DFT results

Ca1 F6 In1 V1 (space group P312) was studied in PBEsol+DMFT, where its largest lasting moment of a d shell in the paramagnet equals 1.964 μB and its largest instantaneous moment of a d shell equals 2.082 μB.

C6 Si5 Sn1 (space group P3m1) (-2.4% (0001) biaxial strain, out-of-plane dimension fixed) was studied in DFT-r2SCAN, where its energy relative to the unstrained cell equals 23.88 meV/atom and its mean in-plane stress, positive in tension equals -14.82 GPa.